r²SCAN+rVV10 predicts that a freestanding (001)-oriented ZrO₂ thin film 6 cation layers thick, cut from the ferroelectric orthorhombic Pca2_1 phase (biaxially strained by +1.5%, positive and negative faces capped with OH⁻ and H⁺ respectively, 1 of each per 27 Å² cell, polar axis [001]) (remark: not checked against measurements; sensitive to the arrangement of H; the k-mesh can miss a band edge) has an ionisation energy (polarization's positive face) of 6.59 eV, an ionisation energy (polarization's negative face) of 6.37 eV, an electron affinity (polarization's positive face) of 2.71 eV, an electron affinity (polarization's negative face) of 2.50 eV and a calculated band gap (counting any surface states) of 3.88 eV.
r²SCAN+rVV10 gives a (100) slab in vacuum with 8 cation layers cleaved from bulk rock-salt MgO (space group Fm-3m) (2 adsorbed NH₃ per face in a 2×2 cell (35 Å²)) (remark: not checked against measurements; sensitive to the arrangement of H; the k-mesh can miss a band edge) an ionisation energy (mean of both faces) of 3.58 eV, an electron affinity (mean of both faces) of 0.65 eV and a calculated band gap (counting any surface states) of 2.92 eV.
one-shot HSE06 on r²SCAN+rVV10 orbitals and geometries predicts that a free-standing (011) slab of nonpolar orthorhombic (Pbcn) HfO₂ with 7 cation layers (4.9 x 5.7 x 5.2 Å reference cell for hkl, uncovered surfaces) (remark: not checked against measurements; the k-mesh can miss a band edge) has an ionisation energy (mean of both faces) of 8.23 eV, an electron affinity (mean of both faces) of 2.26 eV and a calculated band gap (counting any surface states) of 5.97 eV.
HSE06 on r²SCAN+rVV10 geometries gives a t-Hf₀.₅Zr₀.₅O₂ (110) slab in vacuum (P42/nmc, 6 cation layers) (alternating Hf/Zr planes, 2 F substituting for each of 2 O per 26 Å² per side, indexed to a 3.6 × 3.6 × 5.2 Å cell) (remark: not checked against measurements; it may have no barrier to the lower form; only metastable; the k-mesh can miss a band edge) an ionisation energy (mean of both faces) of 8.83 eV, an electron affinity (mean of both faces) of 2.92 eV and a calculated band gap (counting any surface states) of 5.91 eV.
r²SCAN+rVV10 predicts that a β-Ga₂O₃(001) slab in vacuum (6 cation layers, bulk space group C2/m) (indexed on a 12.2 × 3.0 × 5.8 Å cell, 2×1 cell, with 2 × (O replaced by 2 F) on each face per 37 Å² cell) (remark: the same calculation in HSE06 missed its lab check; the k-mesh can miss a band edge) has an ionisation energy (from the bulk band edge, mean of both faces) of 10.26 eV.
r²SCAN+rVV10 predicts that a t-HfO₂ (101) slab in vacuum (P42/nmc, 6 cation layers) (indices referred to a 3.6 × 3.6 × 5.2 Å cell, clean surfaces, 2 Sm substituting for Hf and 1 O vacancy per 45 Å² surface cell, dopants in the top cation layer) (remark: not checked against measurements; the doped film is only metastable; the k-mesh can miss a band edge; 4f levels left out) has an ionisation energy (face near the dopants) of 6.91 eV, an ionisation energy (far face) of 7.13 eV, an electron affinity (face near the dopants) of 2.37 eV, an electron affinity (far face) of 2.58 eV and a calculated band gap (counting any surface states) of 4.54 eV.
one-shot HSE06 on r²SCAN+rVV10 orbitals and geometries predicts that a free-standing wurtzite (P6_3mc) ZnO(0001) slab with 2 cation layers (2×2 supercell, 2 OH⁻ adsorbed on the positive surface and as many H⁺ on the negative surface per 36 Å² cell) (remark: this method missed its lab check; sensitive to the arrangement of H; the k-mesh can miss a band edge) has an ionisation energy (from the bulk band edge, polarization's positive face) of 5.31 eV and an ionisation energy (from the bulk band edge, polarization's negative face) of 6.30 eV.
r²SCAN+rVV10 predicts that a (001) slab in vacuum with 6 cation layers cleaved from bulk θ-Al₂O₃ (space group C2/m) (orientation referred to a 11.8 Å × 2.9 Å × 5.6 Å cell, 2×1 periodic cell, after adsorption of 3 HF per 34 Å² on each face) (remark: the same calculation in HSE06 missed its lab check; some molecules are loosely bound and turn easily; sensitive to the arrangement of H; the k-mesh can miss a band edge) has an ionisation energy (from the bulk band edge, mean of both faces) of 8.51 eV.
one-shot HSE06 on r²SCAN+rVV10 orbitals and geometries gives free-standing SnO₂ in the rutile structure (P42/mnm, (101) slab, thickness = 6 cation layers) (each face with 1 O exchanged for NH per 27 Å²) (remark: not checked against measurements; sensitive to the arrangement of H; the k-mesh can miss a band edge) an ionisation energy (mean of both faces) of 6.86 eV.
HSE06 on r²SCAN+rVV10 geometries gives a free-standing (110)-oriented anatase TiO₂ film (I41/amd, 8 cation layers thick) (uncovered surfaces) (remark: this method missed its lab check; the k-mesh can miss a band edge) an ionisation energy (from the bulk band edge, mean of both faces) of 7.92 eV.
r²SCAN+rVV10 gives a freestanding (001)-oriented ZrO₂ thin film 6 cation layers thick, cut from the ferroelectric orthorhombic Pca2_1 phase (1×2 slab, polar direction c, coverage of 2 OH⁻ (positive face) and 2 H⁺ (negative face) per 53 Å² cell, 1 substitutional Ge per cell on the Zr sublattice in the positive face's first cation plane) (remark: not checked against measurements; sensitive to the arrangement of H; the k-mesh can miss a band edge) an ionisation energy (polarization's positive face) of 6.74 eV, an ionisation energy (polarization's negative face) of 5.92 eV, an electron affinity (polarization's positive face) of 2.63 eV, an electron affinity (polarization's negative face) of 1.81 eV and a calculated band gap (counting any surface states) of 4.12 eV.
r²SCAN+rVV10 gives a free-standing wurtzite (P6_3mc) GaN(101̄0) slab with 6 cation layers (-2% in-plane biaxial strain, unpassivated) (remark: the same calculation in HSE06 missed its lab check; the k-mesh can miss a band edge) an ionisation energy (from the bulk band edge, mean of both faces) of 6.01 eV.
r²SCAN+rVV10 predicts that a free-standing (0001) film of 2 cation layers cut from wurtzite (P63mc) AlN (2×2 cell, with 3 × (OH⁻ added on the positive face and H⁺ added on the negative face) per 33 Å² cell, faces named by its polarization as cut) (remark: not checked against measurements; the film left that phase as it relaxed, and what it became depends on the search; the phase may yet survive in DFT; sensitive to the arrangement of H; the k-mesh can miss a band edge) has an ionisation energy (polarization's positive face) of 4.89 eV, an ionisation energy (polarization's negative face) of 4.30 eV, an electron affinity (polarization's positive face) of 1.71 eV, an electron affinity (polarization's negative face) of 1.12 eV and a calculated band gap (counting any surface states) of 3.18 eV.